First-principles data

formula  space group  functional  remark  alloy formation enthalpy from the P2/m parent compounds TiHf2TaSe8 and TiZr2TaSe8 [meV atom⁻¹]
Hf1 Se8 Ta1 Ti1 Zr1  P2/m, no. 10  PET-OMAD-S (machine-learned potential)  doubtful: it includes the strain energy of another functional's geometry  0.300